Crystal & Symmetry & System & Theory & Remark & Result \\
\hline
a-HfO2 surface with an areal OH density of 6.7 × 10¹⁴ cm⁻² & - & reaction O-H* + AlMe2Cl → O-AlMeCl* + CH4 (first ligand exchange), simulation box cross-sectional area: 1.19 nm2 & HSE06-D3(BJ)//r2SCAN+rVV10 & not checked against measurements; includes a rearrangement of the surface; one patch of a glass that a learned potential made; other bonds change too & adsorption energy before reaction (negative if bound) -2.20 eV \\
F-modified Si(100) (13.5 F nm⁻² added to the bare p(2×2) buckled-dimer reconstruction) & - & one impact of a neutral 15 eV Ar atom, normal incidence, impact parameter 0.72 Å to F (1.0 Å above the top) and 1.81 Å to Si (0.2 Å below the top), slab at 0 K, at the instant of peak force on the projectile & r²SCAN & not checked against measurements; one trajectory, not a mean & potential energy (relative to the slab at rest and the projectile far away) 5.68 eV \\
SiI3N(CH3)2 on the Si/Ti-terminated C54 TiSi2(131) surface (a < b < c setting) & - & - & r2SCAN+rVV10//rev-vdW-DF2 & the same calculation in rev-vdW-DF2 missed its lab check on binding energies; an adsorbed state has a lower form, perhaps behind a barrier; some starts fell apart, so it may be short-lived & harmonic free energy of adsorption at 10 Pa (200 °C) -0.35 eV; harmonic free energy of adsorption at 10 Pa (300 °C) -0.07 eV; harmonic free energy of adsorption at 10 Pa (400 °C) 0.21 eV \\
bare GaSb(110) & - & etch step SF4(g) → F (on 1 Ga) + SF3 (on 1 Sb) (SF4 breaking its S-F bond), 1.58 nm² cell & HSE06-D3(BJ)//r2SCAN+rVV10 & its k-points omit Γ, so the gap may be too wide & calculated gap of the thin slab with its surface states (before the step) 1.67 eV; highest occupied level of the slab (before the step, relative to vacuum) -5.24 eV; lowest unoccupied level of the slab (before the step, relative to vacuum) -3.57 eV; calculated gap of the thin slab with its surface states (with the products adsorbed) 1.56 eV \\
rutile TiO2 & P42/mnm & Re on Ti's site, charge +3, atom: Ti with 6 O at 1.88 to 2.10 Å, 3.7 Å from the defect & r2SCAN ΔSCF & such values missed their lab check, which had only other elements & core-level Ti 2p binding-energy shift (relative to the perfect crystal) -0.07 eV; initial-state part of the Ti 2p shift (relative to the perfect crystal) -0.11 eV; final-state (screening) part of the Ti 2p shift (relative to the perfect crystal) 0.04 eV \\
diffusion of the pair of substitutional Ta and a vacancy on Si sites along the (211) twin boundary in C11b WSi2 & - & - & GGA-PBEsol & not checked against measurements & migration barrier (along [1-20]) 3.46 eV; migration barrier (along [21-5]) 3.82 eV; migration barrier in the easiest direction minus the bulk's 2.05 eV \\
amorphous mixed oxide of indium, gallium and zinc in the atomic proportions 3:2:1 & - & O atom (bonded to 3 In at 2.06 to 2.26 Å), melt-quench model no. 8, without defects & LAK on r2SCAN geometries & such values missed their lab check; a learned potential made the glass; the sign means little, as η is near 1 & quadrupole coupling C_Q of ¹⁷O -4.81 MHz \\
polar Pca2₁ HfO2 with cation-site fractions of 6.25% Al and 6.25% Nb & - & polar-phase (001) in-plane lattice, ε_∥ = +2%, this phase in its lowest-energy epitaxial orientation, single quasirandom Hf28Al2Nb2O64 supercell & r²SCAN & not checked against measurements & shortest edge of the pseudocubic cell 4.952 Å; middle edge of the pseudocubic cell 5.091 Å; longest edge of the pseudocubic cell 5.362 Å \\